{"compound": "alpha-Ge", "system": "interstitial Ta (Taᵢ) diffusion, path: the lowest for long-range travel, charge +1", "method": "HSE06", "migration energy [eV]": 1.12}
{"compound": "gas-phase dissociative electron attachment e⁻ + Cu(NH2)(acac) → Cu(NH2) + acac⁻", "system": "acac: acetylacetonato", "method": "r2SCAN-D4//ωB97X-D3(BJ)", "remark": "not checked against measurements; the double hybrid and the other functionals disagree", "0 K thermochemical limit for the reaction [eV]": 0.93}
{"compound": "P21/c Hf₀.₅Zr₀.₅O₂ with 6.25% of the cations replaced by Lu, charge-balanced by O vacancies at 1.56% site concentration", "system": "in-plane lattice fixed to the polar phase's (111) plane at +2% biaxial strain, most stable orientation of this phase, one Hf₁₅Zr₁₅Lu₂O₆₃ special quasirandom structure", "method": "LDA", "remark": "not checked against measurements", "minimum pseudocubic lattice parameter [Å]": 4.925, "intermediate pseudocubic lattice parameter [Å]": 5.074, "max(a_pc, b_pc, c_pc) [Å]": 5.280}
{"compound": "Ni3Si", "space_group": "Pm-3m", "system": "Ni on Si's site", "method": "r2SCAN + dilute-defect thermodynamics with r2SCAN vibrations", "remark": "not checked against measurements; uses lower magnetic states in which it wasn't relaxed", "log₁₀ of the thermal-equilibrium defect concentration per lattice site at 400 °C at exact stoichiometry": -7.0, "log10 c_eq (per lattice site) at 400 °C, Ni-rich by 0.2 at.%": -2.7, "log10 c_eq (per lattice site) at 400 °C, Si-rich by 0.2 at.%": -11.3}